Calculations on Pd5Sn (R32) with PBEsol yield a bulk resistivity at room temperature of 9 μΩ cm.

Calculations on AlSc2K3Sb3H3 (R3) (in the unit cell of Rb3Sc2AlSb3H3) with HSE06 yield a calculated smallest direct gap of 2.225 eV.

With PBEsol, we obtain for LiPt2Y (I4/mmm) a ρ_0λ averaged over transport directions of 12.31 10⁻¹⁶ Ω m², a ρ_0λ within the basal plane of 11.71 10⁻¹⁶ Ω m², a c-axis resistivity scaling figure of merit (ρ_0λ) of 13.71 10⁻¹⁶ Ω m², a ν_H of 0.372, a polycrystalline P-wave velocity of 3.636 km/s and a speed of sound (shear waves, polycrystal) of 1.643 km/s.

With PBEsol, we obtain for MgZn4Se3Te2 (Cm) (-1% biaxial strain in the (001) plane) (remark: doubtful) an average electronic part of the relative permittivity of 7.457 and a polarization-averaged long-wavelength refractive index of 2.731.

With BLYP, we obtain for CaYPt2 (P4/mmm) (remark: doubtful: it includes the strain energy of another functional's geometry) a formation enthalpy of -1.3 eV per atom.

Calculations on AuRu2Sc3 (P4/mmm) with SevenNet-0 (machine-learned potential) yield a bulk modulus B of 142 GPa.

Calculations on AlGaN2 (R3m) (+0.8% biaxial strain in the (0001) plane) with r2SCAN (remark: without LO-TO splitting) yield an ω_max(Γ) of 794 1/cm.

With AM05+U, we obtain for ScGd3O (Pm-3m) (remark: not the ground state) an elastic tensor component C44 of 51.80 GPa, a largest atomic spin magnetic moment of 7.007 μ_B, a ν_H of 0.256, a polycrystalline P-wave velocity of 3.960 km/s, a speed of sound (shear waves, polycrystal) of 2.268 km/s and a Debye temperature from elastic constants of 263.6 K.